First-principles data

TiSbI3Cl4 in R-3, rhombohedral | HSE06 hybrid DFT | calculated E_g 2.34 eV
EuCoO3 in Pm-3m, cubic | DFT (PBE) | net spin moment 0.90 μB per atom